DFT results

Compound; Space group; Functional; Hole polaron level depth (ε_pol − E_VBM) [eV]; Self-trapping energy EST of a hole [eV]
InAlO3; No. 194; r2SCAN; 1.80; 0.68